DFT results

Calculations on PbS(11-20) surface in P6_3/mmc (thickness t = 8.1 Å) with DFT (LDA) yield an ionization energy of 4.68 eV. Experimentally, PbS (Fm-3m) has an ionisation energy of 5 eV (photoemission threshold). With DFT-HSE06, we obtain for NaLiZnTe2(11-20) surface in P3m1 (thickness t = 11.0 Å) an ionization energy of 5.41 eV. Calculations on Ga2BP3(010) surface in Cm (thickness t = 16.3 Å) with DFT-HSE06 yield an ionization energy of 5.58 eV. With HSE06+D3, we obtain for a sheet of InSbS2Se in P21/m (2 layers) an ionization energy of 6.24 eV. With r2SCAN+D3(BJ)-ATM, we obtain for Cs4RuO4(001) surface in I4/m (thickness t = 8.8 Å) (remark: not the ground state) an ionization energy of 2.32 eV. With HISS, we obtain for a (010)-cut slab of Fe2PVO7 (film thickness ca. 8 Å, Miller–Bravais indices {11-20} in the underlying hexagonal lattice) (remark: doubtful: this k-mesh is coarse for a metal) an ionization energy of 6.78 eV. With DFT-HSE06, we obtain for a (110) film of FeP4 (about 9 Å thick, with As for the outermost P) an ionization energy of 5.49 eV. With r2SCAN+rVV10, we obtain for the (010) surface of CaH2PbO2Br2 in Cm (5.8 Å film) an ionization energy of 6.66 eV. Calculations on a free-standing 2D crystal of Sn2Se3Te in Pmn2_1 (1L) with r2SCAN+D3(BJ)-ATM (remark: doubtful) yield an ionization energy of 5.54 eV. With rev-vdW-DF2, we obtain for pyrite-type GeN2(001) surface (thickness t = 7.0 Å) an ionization energy of 5.33 eV. Calculations on SiSn(100) surface in Pmna (H-capped slab of thickness 8.3 Å) with r2SCAN+rVV10 yield an ionization energy of 4.69 eV. With DFT-r2SCAN, we obtain for the (001) surface of K2Pd3Te4 in Fmmm (6.7 Å film) an ionization energy of 3.63 eV. With MS-PBEl, we obtain for Rb4GaI5(110) surface in I4 (thickness t = 15.9 Å) an ionization energy of 4.63 eV. With DFT-r2SCAN, we obtain for MgS(101) surface in P4_2/mnm (thickness t = 10.5 Å) an ionization energy of 6.51 eV. With vdW-DF2, we obtain for a free-standing 2D crystal of YHSe2 in P2_1/m (1L) an ionization energy of 6.14 eV. With HISS, we obtain for the (100) surface of Ag2SiSe3 in Cmc21 (18.0 Å film) an ionization energy of 6.26 eV. With r2SCAN+rVV10, we obtain for KTaO3(11-20) surface in R-3 (thickness t = 8.1 Å) an ionization energy of 6.91 eV. With DFT-PBEsol, we obtain for RbMgIrCl6(11-20) surface in P312 (thickness t = 12.5 Å) an ionization energy of 6.07 eV. Calculations on MgGeN2(001) surface in P2_1/c (thickness t = 8.3 Å) with DFT (LDA) yield an ionization energy of 5.00 eV. Calculations on the (010) surface of La2YScO6 in P21/c (11.8 Å film) with DFT-PBEsol yield an ionization energy of 5.41 eV. Calculations on the (001) surface of SiN2 in Pa-3 (6.7 Å film) with DFT-HSE06 yield an ionization energy of 6.62 eV. With DFT-r2SCAN, we obtain for BaZnOS(110) surface in Pca2_1 (thickness t = 10.2 Å) an ionization energy of 4.30 eV. With HISS+SOC, we obtain for the (010) surface of Sr2PdO4 in Pbam (9.8 Å film) an ionization energy of 5.47 eV. With optPBE-vdW, we obtain for RuTlF6(11-20) surface in R-3m (thickness t = 3.8 Å) an ionization energy of 7.75 eV.